- hydrogenated amorphous silicon carbonitride (SiCN:H) with 39% H (modelled as Si36N22C28H54), reaction Si-H + H2 → Si-H + H2 of one molecule with one Si-H bond, at one 1.46 Å bond picked for a low product, with the attacked Si bonded to 1 H and 3 N, and the leaving H to 1 Si, at the transition state: r2SCAN+rVV10 (remark: the glass is a bond-switching model; other bonds change too) Bader effective charge of the Si being attacked 2.93 e, Bader effective charge of the departing H atom -0.38 e, Bader charge on the attacking H atom of the molecule -0.44 e, Bader charge on the transferred H atom 0.11 e
- organosilicate glass (SiCOH) with CH3/Si = 1/3 (Si30C10O55H30 model), reaction Si-O + HCl → Si-Cl + H-O of one molecule with one Si-O bond, saddle-point configuration for one bond chosen for a low-lying TS, originally 1.65 Å long, with target Si attached to 3 O and 1 C and departing O to 2 Si at 122° relative to the bond: r2SCAN+rVV10 (remark: the glass is a bond-switching model) Bader effective charge of the Si being attacked 3.07 e, Bader effective charge of the departing O atom -1.54 e, Bader charge of the molecule-derived Cl -0.75 e, Bader charge on the transferred H atom 0.69 e
- amorphous SiC:H with a hydrogen content of 42 at.% (simulation cell Si40C44H60), reaction Si-Si + H2 → Si-H + H-Si of one molecule with one Si-Si bond, at one 2.4 Å bond picked for a low transition state, with the attacked Si bonded to 3 C and 1 Si, and the leaving Si to 3 C and 1 Si at angles of 96°, 101° and 118° to the bond, before the molecule comes: r2SCAN+rVV10 (remark: the glass is a bond-switching model) Bader effective charge of the Si being attacked 2.12 e, Bader effective charge of the departing Si atom 2.00 e
- F-doped silicon oxide (SiOF) with 7 at.% F (amorphous Si36F8O68 model), reaction Si-O + HF → Si-F + H-O of one molecule with one Si-O bond, single site picked for low TS energy, d(Si–O) = 1.63 Å, attacked Si coordination 4 O, leaving O coordination 2 Si, ∠Si–O–Si = 132°, results for the product: r2SCAN+rVV10 (remark: the glass is a bond-switching model) Bader effective charge of the Si being attacked 3.28 e, Bader effective charge of the departing O atom -1.46 e, Bader charge of the molecule-derived F -0.85 e, Bader charge on the transferred H atom 0.67 e
- amorphous Si40O70 (SiOₓ, x = 1.75), reaction Si-O + HF → Si-F + H-O of one molecule with one Si-O bond, single typical site, bond length 1.62 Å, target Si coordination: 4 O, leaving O coordination: 2 Si, bond angle at O: 135°, molecule alongside but not yet reacted: r2SCAN+rVV10 (remark: the glass is a bond-switching model) Bader effective charge of the Si being attacked 3.27 e, Bader effective charge of the departing O atom -1.62 e, Bader charge of the molecule-derived F -0.80 e, Bader charge on the transferred H atom 0.76 e
- OSG (SiCOH) with two methyl groups per three Si atoms (modeled as Si27C18O45H54), reaction Si-O + H2O → Si-OH + H-O of one molecule with one Si-O bond, selected typical bond: 1.63 Å, target Si coordination: 3 O and 1 C, leaving O coordination: 2 Si, bond angle at that O: 145°, reported for the transition state: r2SCAN+rVV10 (remark: the glass is a bond-switching model) Bader effective charge of the Si being attacked 3.15 e, Bader effective charge of the departing O atom -1.56 e, Bader charge of the molecule-derived O -1.39 e, Bader charge on the transferred H atom 0.66 e
- amorphous Si2N2O, reaction Si-N + H2 → Si-H + H-N of one molecule with one Si-N bond, at one 1.88 Å bond picked for a low transition state and for a low product, with the attacked Si bonded to 4 N, and the leaving N to 3 Si at angles of 89° and 156° to the bond, at the transition state: r2SCAN+rVV10 (remark: a learned potential made the glass) Bader effective charge of the Si being attacked 3.03 e, Bader effective charge of the departing N atom -2.16 e, Bader charge on the attacking H atom of the molecule -0.17 e, Bader charge on the transferred H atom 0.06 e
- Si32P4O74 supercell representing PSG with Si/P = 8, reaction Si-O + H2 → Si-H + H-O of one molecule with one Si-O bond, bare site, one Si–O bond (1.63 Å, Si–O–Si angle 127°) chosen for a low-lying TS, with 4 O around the Si to be attacked and 2 Si around the leaving O: r2SCAN+rVV10 (remark: the glass is a bond-switching model) Bader effective charge of the Si being attacked 3.27 e, Bader effective charge of the departing O atom -1.62 e
- OSG network (SiCOH) of composition Si22C22O33H66 with as many CH3 groups as silicon atoms, reaction Si-CH3 + NH3 → Si-NH2 + CH4 of one molecule with one Si-CH3 bond, transition state for one representative 1.85 Å Si–C bond, attacked Si coordinated by 3 O and 1 C, leaving C by 3 H and 1 Si at 110°, 111° and 112° to that bond: r2SCAN+rVV10 (remark: the glass is a bond-switching model) Bader effective charge of the Si being attacked 3.18 e, Bader effective charge of the departing C atom -0.48 e, Bader charge of the molecule-derived N -1.51 e, Bader charge on the transferred H atom 0.37 e
- amorphous Hf2Si2O5N2, reaction Si-N + H2O → Si-OH + H-N of one molecule with one Si-N bond, at one 1.78 Å bond picked for a low transition state and for a low product, with the attacked Si bonded to 3 O and 1 N, and the leaving N to 3 Si at angles of 116° and 120° to the bond, at the transition state: r2SCAN+rVV10 (remark: a learned potential made the glass) Bader effective charge of the Si being attacked 3.20 e, Bader effective charge of the departing N atom -2.21 e, Bader charge of the molecule-derived O -1.46 e, Bader charge on the transferred H atom 0.68 e
- amorphous Si46N32C26H28 (SiCN:H, [H] = 21 at.%), reaction Si-C + HF → Si-F + H-C of one molecule with one Si-C bond, pre-reaction complex at one representative 1.91 Å Si–C bond, attacked Si coordinated by 2 N and 2 C, leaving C by 1 H and 3 Si at 97°, 112° and 127° to that bond: r2SCAN+rVV10 (remark: the glass is a bond-switching model) Bader effective charge of the Si being attacked 2.89 e, Bader effective charge of the departing C atom -2.12 e, Bader charge of the molecule-derived F -0.80 e, Bader charge on the transferred H atom 0.71 e
- Si3N4 (amorphous), reaction Si-N + H2 → Si-H + H-N of one molecule with one Si-N bond, at the transition state for one representative 1.75 Å Si–N bond, attacked Si coordinated by 4 N, leaving N by 3 Si at 113° and 123° to that bond: r2SCAN+rVV10 (remark: a learned potential made the glass; the attacked bond doesn't fully break) Bader effective charge of the Si being attacked 3.08 e, Bader effective charge of the departing N atom -2.14 e, Bader charge on the attacking H atom of the molecule -0.56 e, Bader charge on the transferred H atom 0.34 e
- H-free amorphous silicon oxycarbide with 9 at.% C (Si42C10O64 model), reaction Si-O + NH3 → Si-NH2 + H-O of one molecule with one Si-O bond, final state, one representative site with initial d(Si–O) = 1.61 Å and ∠Si–O–Si = 129°, attacked Si neighbors 4 O, leaving O neighbors 2 Si: r2SCAN+rVV10 (remark: the glass is a bond-switching model; the attacked bond doesn't fully break) Bader effective charge of the Si being attacked 3.24 e, Bader effective charge of the departing O atom -1.52 e, Bader charge of the molecule-derived N -1.64 e, Bader charge on the transferred H atom 0.68 e
- hydrogenated amorphous silicon nitride (SiN:H) with 20% H (modelled as Si44N62H26), reaction Si-H + H2 → Si-H + H2 of one molecule with one Si-H bond, at one 1.48 Å bond picked for a low transition state, with the attacked Si bonded to 1 H and 3 N, and the leaving H to 1 Si, before the molecule comes: r2SCAN+rVV10 (remark: the glass is a bond-switching model) Bader effective charge of the Si being attacked 3.00 e, Bader effective charge of the departing H atom -0.68 e
- CH2-bridged OSG (SiCOH) with CH2 at 25% of the bridging sites (modeled as Si32C16O48H32), reaction Si-C + NH3 → Si-NH2 + H-C of one molecule with one Si-C bond, product configuration for scission of one 1.87 Å bond selected as typical, originally with 2 O and 2 C on the attacked Si and 2 H and 2 Si on the outgoing C, whose other bonds lay at 109°, 110° and 111° to it: r2SCAN+rVV10 (remark: the glass is a bond-switching model) Bader effective charge of the Si being attacked 3.11 e, Bader effective charge of the departing C atom -0.72 e, Bader charge of the molecule-derived N -1.67 e, Bader charge on the transferred H atom 0.04 e
- hydrogenated silicon-rich silicon nitride (SRN, a-SiN:H, H atomic fraction 13%) represented by Si52N56H16, reaction Si-Si + HF → Si-F + H-Si of one molecule with one Si-Si bond, at one 2.41 Å bond picked as typical, with the attacked Si bonded to 1 H, 2 N and 1 Si, and the leaving Si to 3 N and 1 Si at angles of 107°, 110° and 111° to the bond, in the product: r2SCAN+rVV10 (remark: the glass is a bond-switching model) Bader effective charge of the Si being attacked 3.05 e, Bader effective charge of the departing Si atom 2.98 e, Bader charge of the molecule-derived F -0.87 e, Bader charge on the transferred H atom -0.68 e
- amorphous MgSiO3, reaction Si-O + HF → Si-F + H-O of one molecule with one Si-O bond, at one 1.62 Å bond picked as typical, with the attacked Si bonded to 4 O, and the leaving O to 1 Si and 2 Mg at angles of 98° and 130° to the bond, in the product: r2SCAN+rVV10 (remark: a learned potential made the glass; other bonds change too) Bader effective charge of the Si being attacked 3.25 e, Bader effective charge of the departing O atom -1.44 e, Bader charge of the molecule-derived F -0.88 e, Bader charge on the transferred H atom 0.61 e
- a-Si:H with 10 at.% H (H12Si108 model), reaction Si-Si + NH3 → Si-NH2 + H-Si of one molecule with one Si-Si bond, at one 2.33 Å bond picked as typical, with the attacked Si bonded to 4 Si, and the leaving Si to 4 Si at angles of 98°, 99° and 102° to the bond, in the product: r2SCAN+rVV10 (remark: a learned potential made the glass; other bonds change too) Bader effective charge of the Si being attacked 0.44 e, Bader effective charge of the departing Si atom 1.38 e, Bader charge of the molecule-derived N -1.67 e, Bader charge on the transferred H atom -0.62 e
- Si4O5N2 (amorphous), reaction Si-N + HF → Si-F + H-N of one molecule with one Si-N bond, at one 1.73 Å bond picked as typical, with the attacked Si bonded to 2 O and 2 N, and the leaving N to 3 Si at angles of 131° and 131° to the bond, in the product: r2SCAN+rVV10 (remark: a learned potential made the glass; the attacked bond doesn't fully break) Bader effective charge of the Si being attacked 3.23 e, Bader effective charge of the departing N atom -2.00 e, Bader charge of the molecule-derived F -0.87 e, Bader charge on the transferred H atom 0.46 e
- SiO2 (amorphous), reaction Si-O + H2S → Si-SH + H-O of one molecule with one Si-O bond, single site picked for low TS energy, d(Si–O) = 1.63 Å, attacked Si coordination 4 O, leaving O coordination 2 Si, ∠Si–O–Si = 117°, results for the product: r2SCAN+rVV10 (remark: a learned potential made the glass) Bader effective charge of the Si being attacked 3.12 e, Bader effective charge of the departing O atom -1.50 e, Bader charge of the molecule-derived S -0.62 e, Bader charge on the transferred H atom 0.68 e
- amorphous Si44O66 (SiOₓ, x = 1.5), reaction Si-O + HF → Si-F + H-O of one molecule with one Si-O bond, at one 1.63 Å bond picked as typical, with the attacked Si bonded to 3 O and 1 Si, and the leaving O to 2 Si at an angle of 146° to the bond, at the transition state: r2SCAN+rVV10 (remark: the glass is a bond-switching model) Bader effective charge of the Si being attacked 2.51 e, Bader effective charge of the departing O atom -1.57 e, Bader charge of the molecule-derived F -0.82 e, Bader charge on the transferred H atom 0.69 e